Within HSE06, Rb2HfSe3 (Cmcm) is found to have a calculated E<sub>g</sub> of 2.29 eV. Within HSE06, ZnSb2O4 (P42/mbc) is found to have a calculated E<sub>g</sub> of 3.55 eV.